formula, space group, case, measured, functional, remark, result
TiRuGe, P4/nmm, "(001) slab, d_slab = 6.1 Å", -, DFT-PBEsol, -, mean NN distance 2.582 angstrom; z_max − z_min of the slab's atomic positions 3.373 angstrom; closest atom–atom distance 2.576 angstrom
W2MoGeSi5, Cm, "neutral Si vacancy (next to 1 Ge, 1 Mo, 4 Si and 4 W), 27-atom cell, μi = μi(pure element)", -, DFT-PBEsol, doubtful: it includes the strain energy of another functional's geometry, E_form 3.0 eV
Au3In2Ga4, P-3m1, "substitutional Zn impurity at the Ga site (10-fold site), 6.25% Zn substitution", -, DFT-PBEsol, -, a-axis length 4.421 angstrom; cell parameter along the c axis 10.79 angstrom; average distance from the impurity site to the 10 nearest atoms 2.884 angstrom; volumetric strain based on volume per atom -0.349 %
SnPtS4, C2/m, "sheet, 2 layers", -, PBE0@PBE, -, theoretical band gap 2.5 eV
HgZnS2, P3m1, "neutral S interstitial, 36 atoms per supercell", -, DFT-PBEsol, -, greatest distance moved by any host atom 1.046 angstrom
cubic PdSe2, -, -, -, DFT (r2SCAN), "doubtful: the average over energy may be far from the value at the Fermi level itself, and can even change the other way", density of states within about 0.4 eV of the Fermi energy 0.537 states/eV per atom
B20 MnSi, P213, "(001) surface, 4.4 Å film", -, MACE-MPA-0 (machine-learned potential), -, surface energy σ 1.8 J/m^2
In3AlGa2N6, Cm, -, -, DFT-PBEsol, -, V/N 13 A^3/atom
InGaAl2O6, Cm, -, -, DFT-PBE, -, effective mass of electrons 0.30 m₀
TiNbO4, I-4m2, -, -, SevenNet-l3i5 (machine-learned potential), -, V/N 13 A^3/atom
NiPt, R-3m, "(11-20) slab, d_slab = 6.7 Å", -, DFT-PBEsol, -, work function Φ 4.9 eV
VS, Pnma, "(100) surface, 11.7 Å film", -, DFT-PBE, -, mean NN distance 2.322 angstrom; z_max − z_min of the slab's atomic positions 11.89 angstrom; closest atom–atom distance 2.282 angstrom
corundum-type In2O3, R-3c, "(0001) slab, d_slab = 9.8 Å", In2O3 (Ia-3): ionisation energy 8.15 eV, DFT-PBEsol, -, IP 6.5 eV
Fe2P-type CoNiP, -, -, -, LAK, doubtful, density of states within about 0.4 eV of the Fermi energy 0.479 states/eV per atom
Hf3GeO8, C2/m, -, -, DFT-PBEsol, -, average bond length from Hf to its 6 closest atoms 2.070 angstrom
Hf3Ru3BiAsP, P-6, -, -, DFT-PBEsol, -, density of states within about 0.4 eV of the Fermi energy 0.492 states/eV per atom; excess enthalpy over a mechanical mixture of P3 Hf3Ru3BiAs2 and P3 Hf3Ru3BiP2 -10.16 meV/atom
TiN, -, -, -, RPBE, -, density of states within about 0.2 eV of the Fermi energy 0.407 states/eV per atom; average vF 7.243 10⁵ m/s
PbAl2S4, Cccm, "substitutional Cd impurity at the Al site, 1/8 substitution", -, DFT-PBEsol, -, a-axis length 6.019 angstrom; unit-cell parameter b 10.28 angstrom; cell parameter along the c axis 10.22 angstrom; average distance from the impurity site to the 4 nearest atoms 2.516 angstrom; volumetric strain based on volume per atom 0.307 %
MgCdTe2, I-42d, "(110) slab, d_slab = 4.6 Å", -, HSE06@PBE, -, IP 6.1 eV
Cd3HgTe4, P-43m, -, -, DFT-PBEsol, -, maximum zone-centre vibrational frequency of the computational cell 147.6 1/cm; excess enthalpy over a mechanical mixture of F-43m HgTe and F-43m CdTe 3.370 meV/atom
Mo2SSe3, P3m1, "substitutional P impurity at the S site, 1/4 substitution", -, r2SCAN+D3(BJ), -, a-axis length 3.283 angstrom; cell parameter along the c axis 12.63 angstrom; average distance from the impurity site to the 3 nearest atoms 2.407 angstrom; volumetric strain based on volume per atom -0.758 %
rutile SnO2, P42/mnm, "(001) slab, d_slab = 6.4 Å", -, vdW-DF-cx, -, surface energy σ 1.9 J/m^2
cubic BaF2, Fm-3m, "substitutional Cs impurity at the Ba site, 12.5% Cs substitution", -, PBEsol+D3, -, net magnetic moment of the simulation cell (spin only) 0.999 Bohr magnetons; maximum local spin moment 0.089 Bohr magnetons
Zr6NiTe2, P-62m, -, -, revPBE, -, density of states within about 0.4 eV of the Fermi energy 0.731 states/eV per atom
RuNi2AgAl4, P4/mmm, "substitutional Cu impurity at the Ag site, 1/4 substitution", -, DFT-PBE, -, density of states within about 0.4 eV of the Fermi energy 0.432 states/eV per atom
C15 TaV2, Fd-3m, "substitutional Ti impurity at the Ta site, 1/8 substitution", -, DFT-PBE, doubtful: it includes the strain energy of another functional's geometry, substitution energy 0.6 eV
Sc2In2AlGaN6, Cm, -, -, DFT-PBEsol, -, average bond length from Al to its 5 closest atoms 2.119 angstrom; average bond length from Ga to its 5 closest atoms 2.116 angstrom
TaNbN2, P-6m2, -, -, DFT-PBE, -, heat of formation -1.1 eV per atom
In2GaAsP2, P4mm, -, -, DFT-PBEsol, -, density of states within about 0.4 eV of the Fermi energy 0.380 states/eV per atom
Zn5S3Te2, C2, "(100) slab, d_slab = 8.9 Å", -, SevenNet-0 (machine-learned potential), -, surface energy σ 0.5 J/m^2
ZrTaC2, P4/mmm, "neutral Zr vacancy, 32-atom cell", -, DFT-PBE, -, mean radial displacement of the defect's first coordination shell (positive outward) 0.028 angstrom; greatest distance moved by any host atom 0.050 angstrom
B2PSb, P3m1, "(11-20) slab, d_slab = 3.5 Å", -, SevenNet-0 (machine-learned potential), -, surface energy σ 0.7 J/m^2